DFT results

r2SCAN predicts that YSc2InN4 (P4/mmm) has a lattice constant a of 4.659 Å, a lattice constant c of 4.668 Å, a density ρ of 5.730 g/cm³, a ⟨dNN⟩ of 2.329 Å, a minimum distance from In to its nearest neighbors of 2.329 Å and a longest center-to-vertex distance in the In coordination polyhedron of 2.334 Å.

r2SCAN gives Ca4MgTe5 (Immm) (+1% biaxial strain in the (001) plane) a lattice constant a of 4.485 Å, a unit-cell edge length b of 6.392 Å, a lattice constant c of 22.12 Å, a density ρ of 4.308 g/cm³, a ⟨dNN⟩ of 3.124 Å and a minimum distance from Mg to its nearest neighbors of 3.037 Å.

r2SCAN predicts that Sn2Si3 (C2/m) has a lattice constant a of 21.40 Å, a unit-cell edge length b of 4.164 Å, a lattice constant c of 5.912 Å, a density ρ of 4.213 g/cm³, a ⟨dNN⟩ of 2.457 Å and an angle between the a and c axes of the conventional cell of 105.7 °.

r2SCAN predicts that CdZn7Se2Te6 (Pmm2) (+1.6% biaxial strain in the (010) plane) has a lattice constant a of 4.354 Å, a unit-cell edge length b of 8.490 Å, a lattice constant c of 12.29 Å, a density ρ of 5.460 g/cm³, a ⟨dNN⟩ of 2.609 Å and a minimum distance from Cd to its nearest neighbors of 2.797 Å.